ZnO:Be (rock salt, 4 Be_Zn in 16 f.u.), single SQS, zero stress, space group P1, pseudocubic axes with a ≤ b ≤ c / DFT-LDA (remark: the same calculation in r2SCAN+rVV10 missed its lab check; the rock-salt cell is probably only metastable; the rock-salt cell is far from its ideal form; functionals give different forms of the rock-salt cell) / soft-mode frequency along a: 58 cm-1 / soft-mode frequency along b: 74 cm-1 / soft-mode frequency along c: 58 cm-1 / soft-mode share of the ionic permittivity along a: 0.18 / soft-mode share of the ionic permittivity along b: 0.25 / soft-mode share of the ionic permittivity along c: 0.18
(Y, Ta) co-doped SrZrO₃ perovskite (1 Y and 1 Ta on Zr sites per 8 f.u.), minimum-energy configuration among those sampled, fully optimized, P1̄ symmetry, a ≤ b ≤ c in pseudocubic notation / r2SCAN+rVV10 (remark: this method missed its lab check) / soft-mode frequency along a: 116 cm-1 / soft-mode frequency along b: 93 cm-1 / soft-mode frequency along c: 153 cm-1 / soft-mode share of the ionic permittivity along a: 0.20 / soft-mode share of the ionic permittivity along b: 0.19 / soft-mode share of the ionic permittivity along c: 0.10
anatase-structured TiO₂–SiO₂ ordered as a (100) superlattice, period of 2 and 2 cation planes, zero-stress cell, symmetry P2/m, ideal anatase frame / DFT-LDA (remark: the same calculation in r2SCAN+rVV10 missed its lab check) / soft-mode frequency along a: 403 cm-1 / soft-mode frequency along b: 315 cm-1 / soft-mode frequency along c: 322 cm-1 / soft-mode share of the ionic permittivity along a: 0.21 / soft-mode share of the ionic permittivity along b: 0.20 / soft-mode share of the ionic permittivity along c: 0.20
anatase TiO2 with 1 Be for Ti and 1 W for Ti in 16 formula units, lowest arrangement found, stress-free, space group P1, the ideal anatase cell's axes a ≤ b / r2SCAN+rVV10 (remark: this method missed its lab check; the cell is polar, so this may be a frozen ferroelectric's response) / soft-mode frequency along a: 272 cm-1 / soft-mode frequency along b: 251 cm-1 / soft-mode frequency along c: 326 cm-1 / soft-mode share of the ionic permittivity along a: 0.18 / soft-mode share of the ionic permittivity along b: 0.17 / soft-mode share of the ionic permittivity along c: 0.14
periodic stack of TiO₂ and SnO₂ (101) layers sharing one rutile lattice, 3/1 cation-layer period, stress-free, P21/c symmetry, axes of the parent rutile cell / DFT-LDA (remark: the same calculation in r2SCAN+rVV10 missed its lab check; the rutile cell can't hold a distortion that may lower it; functionals disagree on whether it's polar; undoped rutile TiO2 comes out much too soft) / soft-mode frequency along a: 57 cm-1 / soft-mode frequency along b: 108 cm-1 / soft-mode frequency along c: 57 cm-1 / soft-mode share of the ionic permittivity along a: 0.46 / soft-mode share of the ionic permittivity along b: 0.23 / soft-mode share of the ionic permittivity along c: 0.49
RP-phase Ba₄Ti₃O₁₀, (001) film, in-plane biaxial strain of -2%, space group No. 42 (Fmm2), axes of the ideal parent RP cell, a ≤ b / GGA-PBEsol (remark: the same calculation in r2SCAN+rVV10 missed its lab check; functionals disagree on whether it's polar; the soft mode is very sensitive to the pseudopotentials; the cell is polar, so this may be a frozen ferroelectric's response; r2SCAN+rVV10 missed a lab check of how strain shifts anatase's soft mode) / soft-mode frequency along a: 58 cm-1 / soft-mode frequency along b: 58 cm-1 / soft-mode frequency along c: 109 cm-1 / soft-mode share of the ionic permittivity along a: 0.38 / soft-mode share of the ionic permittivity along b: 0.38 / soft-mode share of the ionic permittivity along c: 0.19
SrZrO₃ perovskite, 2 K_Sr + 1 V_O per 8 f.u., most stable configuration found, stress-free, Pm symmetry, pseudocubic setting (a ≤ b ≤ c) / GGA-PBEsol (remark: the same calculation in r2SCAN+rVV10 missed its lab check; the cell is polar, so this may be a frozen ferroelectric's response) / soft-mode frequency along a: 61 cm-1 / soft-mode frequency along b: 82 cm-1 / soft-mode frequency along c: 200 cm-1 / soft-mode share of the ionic permittivity along a: 0.14 / soft-mode share of the ionic permittivity along b: 0.15 / soft-mode share of the ionic permittivity along c: 0.11
layered perovskite Sr₅Ti₄O₁₃ (Ruddlesden-Popper) with 2 K in place of Sr and 2 Ta in place of Ti for every 2 formula units, lowest-energy configuration located, stress-free cell, space-group symmetry C2, ideal RP axes chosen with a ≤ b / DFT-LDA (remark: the same calculation in r2SCAN+rVV10 missed its lab check; the cell is polar, so this may be a frozen ferroelectric's response) / soft-mode frequency along a: 94 cm-1 / soft-mode frequency along b: 94 cm-1 / soft-mode frequency along c: 113 cm-1 / soft-mode share of the ionic permittivity along a: 0.11 / soft-mode share of the ionic permittivity along b: 0.16 / soft-mode share of the ionic permittivity along c: 0.13
SrHfO₃-based perovskite alloy with 1 Na on the Sr sublattice and 1 F on the O sublattice per 8 formula units, most stable configuration found, stress-free, Pm symmetry, pseudocubic setting (a ≤ b ≤ c) / r2SCAN+rVV10 (remark: this method missed its lab check; its force constants are noisier than usual) / soft-mode frequency along a: 196 cm-1 / soft-mode frequency along b: 136 cm-1 / soft-mode frequency along c: 232 cm-1 / soft-mode share of the ionic permittivity along a: 0.10 / soft-mode share of the ionic permittivity along b: 0.16 / soft-mode share of the ionic permittivity along c: 0.10
BaTiO₃-based perovskite alloy with 2 Bi on the Ba sublattice and 2 Sc on the Ti sublattice per 8 formula units, solid solution modeled by a single SQS, zero applied stress, Cm space group, a ≤ b ≤ c in pseudocubic notation / DFT-LDA (remark: the same calculation in r2SCAN+rVV10 missed its lab check; the cell is polar, so this may be a frozen ferroelectric's response) / soft-mode frequency along a: 58 cm-1 / soft-mode frequency along b: 58 cm-1 / soft-mode frequency along c: 58 cm-1 / soft-mode share of the ionic permittivity along a: 0.24 / soft-mode share of the ionic permittivity along b: 0.24 / soft-mode share of the ionic permittivity along c: 0.14
perovskite modification of NaTaO₃, (110) film at +2% biaxial strain, space group Pna21, pseudocubic axes a ≤ b / GGA-PBEsol (remark: the same calculation in r2SCAN+rVV10 missed its lab check; functionals disagree on how polar it is; the cell is polar, so this may be a frozen ferroelectric's response; r2SCAN+rVV10 missed a lab check of how strain shifts anatase's soft mode; the soft mode is very sensitive to the pseudopotentials) / soft-mode frequency along a: 79 cm-1 / soft-mode frequency along b: 79 cm-1 / soft-mode frequency along c: 69 cm-1 / soft-mode share of the ionic permittivity along a: 0.54 / soft-mode share of the ionic permittivity along b: 0.54 / soft-mode share of the ionic permittivity along c: 0.57
(Sc + Sb)-doped rutile TiO₂ (16-f.u. cell, Ti sites substituted with 1 Sc and 1 Sb), lowest-energy supercell configuration found, free of stress, orthorhombic Fmm2, axes of the undistorted rutile cell, a ≤ b / r2SCAN+rVV10 (remark: this method missed its lab check; functionals disagree on whether it's polar; the cell is polar, so this may be a frozen ferroelectric's response; its symmetry isn't settled; undoped rutile TiO2 comes out much too soft) / soft-mode frequency along a: 10 cm-1 / soft-mode frequency along b: 10 cm-1 / soft-mode frequency along c: 45 cm-1 / soft-mode share of the ionic permittivity along a: 0.84 / soft-mode share of the ionic permittivity along b: 0.84 / soft-mode share of the ionic permittivity along c: 0.80
perovskite KTaO3 with 2 Nb for Ta in 8 formula units, one quasi-random cell, stress-free, space group Cm, pseudocubic axes a ≤ b ≤ c / r2SCAN+rVV10 (remark: this method missed its lab check; functionals disagree on how polar it is; the cell is polar, so this may be a frozen ferroelectric's response; the soft mode is very sensitive to the pseudopotentials) / soft-mode frequency along a: 83 cm-1 / soft-mode frequency along b: 83 cm-1 / soft-mode frequency along c: 78 cm-1 / soft-mode share of the ionic permittivity along a: 0.50 / soft-mode share of the ionic permittivity along b: 0.50 / soft-mode share of the ionic permittivity along c: 0.61
Si-doped BaZrO₃ perovskite (1 Si replacing Zr per 8 f.u.), zero stress, P1, pseudocubic a ≤ b ≤ c / DFT-LDA (remark: the same calculation in r2SCAN+rVV10 missed its lab check; functionals disagree on how polar it is) / soft-mode frequency along a: 38 cm-1 / soft-mode frequency along b: 31 cm-1 / soft-mode frequency along c: 30 cm-1 / soft-mode share of the ionic permittivity along a: 0.28 / soft-mode share of the ionic permittivity along b: 0.74 / soft-mode share of the ionic permittivity along c: 0.73
Ruddlesden-Popper Sr₅Ti₄O₁₃ supercell (2 f.u.) containing 1 La on the Sr sublattice and 1 Al on the Ti sublattice, lowest-energy configuration located, stress-free cell, space-group symmetry C2, ideal RP axes chosen with a ≤ b / r2SCAN+rVV10 (remark: this method missed its lab check; functionals disagree on whether it's polar; the cell is polar, so this may be a frozen ferroelectric's response) / soft-mode frequency along a: 46 cm-1 / soft-mode frequency along b: 110 cm-1 / soft-mode frequency along c: 183 cm-1 / soft-mode share of the ionic permittivity along a: 0.11 / soft-mode share of the ionic permittivity along b: 0.12 / soft-mode share of the ionic permittivity along c: 0.16
bismuth- and tantalum-doped TiO₂ anatase (1 Bi and 1 Ta in place of titanium in 16 formula units), minimum-energy configuration among those examined, symmetry P1, at zero applied stress, ideal anatase axes ordered a ≤ b / r2SCAN+rVV10 (remark: this method missed its lab check; the cell is polar, so this may be a frozen ferroelectric's response) / soft-mode frequency along a: 252 cm-1 / soft-mode frequency along b: 230 cm-1 / soft-mode frequency along c: 300 cm-1 / soft-mode share of the ionic permittivity along a: 0.14 / soft-mode share of the ionic permittivity along b: 0.17 / soft-mode share of the ionic permittivity along c: 0.20
BaTiO₃-based perovskite alloy with 4 Na on the Ba sublattice and 4 Nb on the Ti sublattice per 8 formula units, single SQS, fully relaxed, space group Cc, pseudocubic a ≤ b ≤ c / GGA-PBEsol (remark: the same calculation in r2SCAN+rVV10 missed its lab check; the cell is polar, so this may be a frozen ferroelectric's response) / soft-mode frequency along a: 82 cm-1 / soft-mode frequency along b: 85 cm-1 / soft-mode frequency along c: 85 cm-1 / soft-mode share of the ionic permittivity along a: 0.30 / soft-mode share of the ionic permittivity along b: 0.16 / soft-mode share of the ionic permittivity along c: 0.16
rock-salt CaO with 8 Ba for Ca in 16 formula units, one quasi-random cell, stress-free, space group P1, pseudocubic axes a ≤ b ≤ c / DFT-LDA (remark: the same calculation in r2SCAN+rVV10 missed its lab check) / soft-mode frequency along a: 189 cm-1 / soft-mode frequency along b: 159 cm-1 / soft-mode frequency along c: 178 cm-1 / soft-mode share of the ionic permittivity along a: 0.12 / soft-mode share of the ionic permittivity along b: 0.15 / soft-mode share of the ionic permittivity along c: 0.08
perovskite SrZrO3 with 6 Sn for Zr in 8 formula units, one quasi-random cell, stress-free, space group P21/m, pseudocubic axes a ≤ b ≤ c / r2SCAN+rVV10 (remark: this method missed its lab check) / soft-mode frequency along a: 147 cm-1 / soft-mode frequency along b: 147 cm-1 / soft-mode frequency along c: 124 cm-1 / soft-mode share of the ionic permittivity along a: 0.20 / soft-mode share of the ionic permittivity along b: 0.14 / soft-mode share of the ionic permittivity along c: 0.10
perovskite-phase BaZrO₃ with 1 aluminum substituted for zirconium and 1 hydrogen interstitial for every 8 formula units, most stable configuration found, fully relaxed, P1 symmetry, pseudocubic a ≤ b ≤ c / GGA-PBEsol (remark: the same calculation in r2SCAN+rVV10 missed its lab check; functionals disagree on whether it's polar; the cell is polar, so this may be a frozen ferroelectric's response) / soft-mode frequency along a: 111 cm-1 / soft-mode frequency along b: 119 cm-1 / soft-mode frequency along c: 108 cm-1 / soft-mode share of the ionic permittivity along a: 0.11 / soft-mode share of the ionic permittivity along b: 0.18 / soft-mode share of the ionic permittivity along c: 0.33
TiO₂ in the rutile structure with 4 Sb in place of Ti and 1 vacant Ti site for every 16 formula units, lowest-energy config. found, stress = 0, SG C2/m, ideal rutile axes a ≤ b / GGA-PBEsol (remark: the same calculation in r2SCAN+rVV10 missed its lab check; the rutile cell can't hold a distortion that may lower it; undoped rutile TiO2 comes out much too soft) / soft-mode frequency along a: 30 cm-1 / soft-mode frequency along b: 30 cm-1 / soft-mode frequency along c: 109 cm-1 / soft-mode share of the ionic permittivity along a: 0.86 / soft-mode share of the ionic permittivity along b: 0.86 / soft-mode share of the ionic permittivity along c: 0.39
a (001) superlattice of perovskite SrTiO3 and SrZrO3, 1 and 3 cation planes in turn, stress-free, space group Pc, pseudocubic axes a ≤ b / GGA-PBEsol (remark: the same calculation in r2SCAN+rVV10 missed its lab check; the cell is polar, so this may be a frozen ferroelectric's response; its force constants are noisier than usual; omits the quantum motion that keeps real SrTiO3 non-polar) / soft-mode frequency along a: 141 cm-1 / soft-mode frequency along b: 141 cm-1 / soft-mode frequency along c: 57 cm-1 / soft-mode share of the ionic permittivity along a: 0.06 / soft-mode share of the ionic permittivity along b: 0.06 / soft-mode share of the ionic permittivity along c: 0.12
perovskite BaTiO3 with 1 Ca for Ti and 1 O vacancy in 8 formula units, lowest arrangement found, stress-free, space group Pm, pseudocubic axes a ≤ b ≤ c / DFT-LDA (remark: the same calculation in r2SCAN+rVV10 missed its lab check; functionals give different space groups; the cell is polar, so this may be a frozen ferroelectric's response) / soft-mode frequency along a: 68 cm-1 / soft-mode share of the ionic permittivity along a: 0.29 / soft-mode share of the ionic permittivity along c: 0.21
Pb-doped CaTiO₃ perovskite (6 Pb replacing Ca per 8 f.u.), orthorhombic Pmm2, single special quasirandom structure, stress-free, pseudocubic axes a ≤ b ≤ c / GGA-PBEsol (remark: the same calculation in r2SCAN+rVV10 missed its lab check; functionals give different forms of the perovskite cell; the cell is polar, so this may be a frozen ferroelectric's response) / soft-mode frequency along a: 91 cm-1 / soft-mode frequency along b: 106 cm-1 / soft-mode frequency along c: 128 cm-1 / soft-mode share of the ionic permittivity along a: 0.22 / soft-mode share of the ionic permittivity along b: 0.18 / soft-mode share of the ionic permittivity along c: 0.10
(110)-oriented BaTiO₃/BaZrO₃ perovskite superlattice, alternating 1 and 1 cation layers, zero stress, space group P4mm, pseudocubic axes with a ≤ b / DFT-LDA (remark: the same calculation in r2SCAN+rVV10 missed its lab check; the cell is polar, so this may be a frozen ferroelectric's response) / soft-mode frequency along a: 140 cm-1 / soft-mode frequency along b: 140 cm-1 / soft-mode frequency along c: 135 cm-1 / soft-mode share of the ionic permittivity along a: 0.40 / soft-mode share of the ionic permittivity along b: 0.40 / soft-mode share of the ionic permittivity along c: 0.50
(Ga, Ta) co-doped BaZrO₃ perovskite (1 Ga and 1 Ta on Zr sites per 8 f.u.), minimum-energy configuration among those sampled, fully optimized, P4/m symmetry, a ≤ b ≤ c in pseudocubic notation / r2SCAN+rVV10 (remark: this method missed its lab check; its symmetry isn't settled) / soft-mode frequency along a: 121 cm-1 / soft-mode frequency along b: 118 cm-1 / soft-mode frequency along c: 118 cm-1 / soft-mode share of the ionic permittivity along a: 0.53 / soft-mode share of the ionic permittivity along b: 0.28 / soft-mode share of the ionic permittivity along c: 0.28
(110)-oriented BaTiO₃/CaTiO₃ perovskite superlattice, 1 and 1 cation planes in turn, stress-free, space group Amm2, pseudocubic axes a ≤ b / GGA-PBEsol (remark: the same calculation in r2SCAN+rVV10 missed its lab check; functionals give different forms of the perovskite cell; the cell is polar, so this may be a frozen ferroelectric's response) / soft-mode frequency along a: 210 cm-1 / soft-mode frequency along b: 194 cm-1 / soft-mode frequency along c: 157 cm-1 / soft-mode share of the ionic permittivity along a: 0.35 / soft-mode share of the ionic permittivity along b: 0.57 / soft-mode share of the ionic permittivity along c: 0.10
a (100) superlattice of anatase TiO2 and HfO2, 2 and 1 cation planes in turn, stress-free, space group C2/m, the ideal anatase cell's axes / DFT-LDA (remark: the same calculation in r2SCAN+rVV10 missed its lab check; functionals give different space groups) / soft-mode frequency along a: 238 cm-1 / soft-mode frequency along b: 56 cm-1 / soft-mode frequency along c: 303 cm-1 / soft-mode share of the ionic permittivity along a: 0.70 / soft-mode share of the ionic permittivity along b: 0.14 / soft-mode share of the ionic permittivity along c: 0.65
BaTiO₃-based perovskite alloy with 1 Ca on the Ba sublattice and 1 Hf on the Ti sublattice per 8 formula units, 1 SQS cell, unstressed, sp. gr. R3m, a_pc ≤ b_pc ≤ c_pc / GGA-PBEsol (remark: the same calculation in r2SCAN+rVV10 missed its lab check; the cell is polar, so this may be a frozen ferroelectric's response) / soft-mode frequency along a: 59 cm-1 / soft-mode frequency along b: 59 cm-1 / soft-mode frequency along c: 59 cm-1 / soft-mode share of the ionic permittivity along a: 0.31 / soft-mode share of the ionic permittivity along b: 0.31 / soft-mode share of the ionic permittivity along c: 0.31
(001)-oriented SrTiO₃/CaTiO₃ perovskite superlattice, 1/3 SL, zero-stress cell, space group 26 (Pmc2₁), pseudocubic frame, a ≤ b / r2SCAN+rVV10 (remark: this method missed its lab check; omits the quantum motion that keeps real SrTiO3 non-polar) / soft-mode frequency along a: 74 cm-1 / soft-mode frequency along b: 74 cm-1 / soft-mode frequency along c: 83 cm-1 / soft-mode share of the ionic permittivity along a: 0.22 / soft-mode share of the ionic permittivity along b: 0.22 / soft-mode share of the ionic permittivity along c: 0.94
rock-salt MgO with 2 Ti for Mg and 2 Mg vacancies in 16 formula units, lowest arrangement found, stress-free, space group C2/m, pseudocubic axes a ≤ b ≤ c / r2SCAN+rVV10 (remark: this method missed its lab check) / soft-mode frequency along a: 212 cm-1 / soft-mode frequency along b: 256 cm-1 / soft-mode frequency along c: 225 cm-1 / soft-mode share of the ionic permittivity along a: 0.10 / soft-mode share of the ionic permittivity along b: 0.36 / soft-mode share of the ionic permittivity along c: 0.11
anatase TiO2 with 2 Mg for Ti and 4 Sb for Ti in 12 formula units, lowest arrangement found, stress-free, space group P-1, the ideal anatase cell's axes a ≤ b / GGA-PBEsol (remark: the same calculation in r2SCAN+rVV10 missed its lab check) / soft-mode frequency along a: 257 cm-1 / soft-mode frequency along b: 99 cm-1 / soft-mode frequency along c: 374 cm-1 / soft-mode share of the ionic permittivity along a: 0.14 / soft-mode share of the ionic permittivity along b: 0.28 / soft-mode share of the ionic permittivity along c: 0.11